First-principles data

Compound, Space group, Case, Method, Elastic constant C44 [GPa], Poisson's ratio (Hill average), Longitudinal speed of sound in a polycrystal [km/s], Transverse speed of sound in a polycrystal [km/s], Elastic Debye temperature [K]
HfZr7C4O, "R3m, #160", -, MACE-MPA-0 (machine-learned potential), 67.55, 0.275, 6.003, 3.343, 442.6
Ti6In2O, "P-3m1, #164", started as P-3m1, MACE-MPA-0 (machine-learned potential), 61.09, 0.299, 5.779, 3.092, 405.0